{"formula": "cobalt impurity at a Σ13 (431)/[-111] symmetric tilt grain boundary in face-centered cubic copper", "case": "substitutional at Cu site, 1.02 solute atoms/nm²", "xc": "PBEsol", "moment on the Co solute atom [μ_B]": 1.50}
{"formula": "Co at the symmetric tilt GB in hcp Ru with boundary plane (11-21) and tilt axis [1-100]", "case": "substitutional at Ru site, 1.19 solute atoms/nm²", "xc": "r2SCAN", "remark": "the functionals differ on the solute's moment", "moment on the Co solute atom [μ_B]": 1.78}
{"formula": "Co_Ru substitution at the Σ3 (112)[1-10] STGB in CsCl-type RuAl", "case": "2.29 at/nm² of solute", "xc": "r2SCAN", "remark": "the functionals differ on the solute's moment", "moment on the Co solute atom [μ_B]": 1.77}
{"formula": "cobalt-containing Σ = 7 (321)[-111] symmetrical tilt boundary in face-centred cubic Rh", "case": "substitutional at Rh site, 1.23 solute atoms/nm²", "xc": "PBEsol", "moment on the Co solute atom [μ_B]": 1.47}
{"formula": "Co substituting for Ni at the Σ3 (112)[1-10] symmetric tilt grain boundary in CsCl-type NiAl", "case": "1.24 solute atoms per nm²", "xc": "r2SCAN", "remark": "the solute's site lies off the boundary plane; the functionals differ on the solute's moment", "moment on the Co solute atom [μ_B]": 1.11}
{"formula": "Co substituting for Si at the Σ11 (113)[1-10] symmetric tilt grain boundary in fluorite CoSi2", "case": "1.07 solute atoms per nm²", "xc": "r2SCAN", "remark": "the functionals differ on the solute's moment", "moment on the Co solute atom [μ_B]": 0.81}
{"formula": "Co on the Si sublattice at the (011) twin in C54 TiSi2", "case": "3.53 solute atoms per square nanometre, a-axis shortest, c-axis longest", "xc": "r2SCAN", "remark": "the functionals differ on the solute's moment", "moment on the Co solute atom [μ_B]": 1.41}